Calculated properties

the gas-phase dissociative electron attachment e⁻ + TiCpH2 → TiH2 + Cp⁻ was studied in ωB97M-V//ωB97X-D3(BJ) (remark: not checked against measurements; unsure, as CCSD(T) disagrees), where its reaction threshold energy from thermochemistry at 0 K equals 2.26 eV.